DFT results

1. Cl-covered Si(001)-2×1, band of the antisymmetric deformation of GeH3 bonded to Ge (2 modes per cell) at the reacting site after the step GeH4(g) + Cl* → GeH3* + HCl(g) (at a surface Ge atom next to Si), 2.4 nm² cell: r2SCAN+rVV10 (remark: not checked against measurements; this method's intensities are noisy on Si and Ge, and weak ones by twofold or more; the product may have lower forms) out-of-plane IR intensity per cell 0.2 km/mol
2. Q³ α-cristobalite SiO2(101) surface (4.9 SiOH nm⁻²), band of the Hf-O stretch of OH bonded to Hf (mixed with the bend of OH bonded to Hf; the 2nd highest in wavenumber of 3 such; one mode per cell) at the reacting site before the step Hf-O-H* + SiCl4 → Hf-O-SiCl3* + HCl (earlier: HfCl4 binds at O-H and loses Cl as HCl, then H2O replaces the grafted group's Cl with OH, releasing HCl (three times)), computational cell 1.6 nm² in area: r2SCAN+rVV10 (remark: not checked against measurements; less sure, as it couples to atoms that were held) out-of-plane IR intensity per cell 1.0 km/mol